When Al₂B₂NAs₃ (Amm2, #38) (at the lattice parameters of Ga₂B₂NAs₃) is calculated with HSE06, the density of states within about 0.2 eV of the Fermi level is 0.091 states/eV per atom.
We ran MN12-L on IrAgCu₂Al₄ (P3m1, #156) (ε_[0001] = +1.6%, uniaxial) and found that its density of states within about 0.2 eV of the Fermi level is 0.222 states/eV per atom.
When Zr₂B₃ (Cmcm, #63) (ε_[001] = -1%, uniaxial) is calculated with HSE06, the density of states within about 0.2 eV of the Fermi level is 0.272 states/eV per atom, the energy relative to the unstrained cell is 1.832 meV/atom and the uniaxial stress, positive in tension is -5.123 GPa.
We ran LDA on Pd₂Al (P6₃/mmc, #194) (at the lattice parameters of Pd₂Pb) and found that its density of states within about 0.2 eV of the Fermi level is 0.387 states/eV per atom.